- Fr2KI3 (P-3m1): SG4 E_f -1.52 eV per atom
- Sr3Ca3HfO8 (C2/m): MACE-MPA-0 (machine-learned potential) E_f -3.14 eV per atom
- NaGaSe2 (I-42d): r²SCAN E_f -1.02 eV per atom
- Mg2CdHgSe4 (I-42m): BEEF-vdW E_f -0.81 eV per atom
- UNiPt4 (F-43m): r2SCAN-L (remark: doubtful: it includes the strain energy of another functional's geometry) E_f -0.39 eV per atom
- Sc6NiGa5 (Cmmm): PBEsol E_f -0.61 eV per atom
- Hf4Zr2CN5 (C2/m): PBEsol E_f -1.78 eV per atom
- Y4Pt4GaSn5 (P1): r²SCAN E_f -0.91 eV per atom
- CuAg2InTiSe4 (P-42m): PBEsol E_f -0.44 eV per atom
- Cu5Al2Si (I4/mmm): LDA (remark: doubtful: it includes the strain energy of another functional's geometry) E_f -0.11 eV per atom
- SiGeC3 (Cm): MACE-MPA-0 (machine-learned potential) E_f 0.44 eV per atom
- AuAlSe2 (I-42d): SCAN E_f -0.54 eV per atom
- Rb2AuCl (R-3m): r2SCAN+D3(BJ) E_f -1.23 eV per atom
- CoNi2Al4 (R-3m): rev-vdW-DF2 (remark: doubtful: it includes the strain energy of another functional's geometry) E_f -0.63 eV per atom
- Hf3Se4 (C2/m): r2SCAN+SOC (remark: doubtful: it includes the strain energy of another functional's geometry) E_f -1.35 eV per atom
- SrAu2Ga2Sn (P-3m1): r²SCAN E_f -0.43 eV per atom
- Hf2Zr10AlGaSb4 (Imm2): r²SCAN E_f -0.70 eV per atom
- FeW3B4 (Pc): r²SCAN E_f -0.29 eV per atom
- Mg2Sc2Pd3Pt9 (I4/mmm): r2SCAN+SOC (remark: doubtful: it includes the strain energy of another functional's geometry) E_f -0.80 eV per atom
- MgSnF6 (R-3): r2SCAN+SOC (remark: doubtful: it includes the strain energy of another functional's geometry) E_f -3.16 eV per atom
- Y6AgAuZn4 (I4/mmm): PBEsol E_f -0.45 eV per atom
- NbWS2Se2 (C2/m), 2D slab, 1 monolayer: optB88-vdW (remark: doubtful: it includes the strain energy of another functional's geometry) E_f -0.84 eV per atom
- BaPbO2 (Pmc21): r2SCAN+D3(BJ) E_f -2.12 eV per atom
- KSbSSe (Cm): PBEsol E_f -0.70 eV per atom